crystal & space group & system & functional & result \\
\hline
trigonal ordered In$_{0.5}$Ga$_{0.5}$Sb & P3m1 & - & DFT (LDA) & shear modulus (VRH average) 25.15 GPa; VRH-averaged elastic modulus E 64.55 GPa; single-crystal elastic constant C11 84.89 GPa; single-crystal elastic constant C12 34.84 GPa; single-crystal elastic constant C13 26.04 GPa; single-crystal elastic constant C33 103.5 GPa \\
cubic MoPt$_3$ & Pm-3m & - & MEAM (force field) & average volume per atom 14.8 Å3/atom \\
Ga2BP2As & I-4m2 & - & DFT-PBEsol & elastic-constant Debye temperature T$_D$ 466.6 K; hole effective mass (harmonic mean over directions) 0.203 m_0 \\
tetragonal LaBiS & P4/nmm & (001) in-plane biaxial strain of -1.6% & DFT-HSE06 & calculated energy band gap 0.00 eV \\